Computed values

* tetragonal NiCuIn4 [P4/mmm, no. 123], at 3 GPa: LDA calculated energy band gap 0.0 eV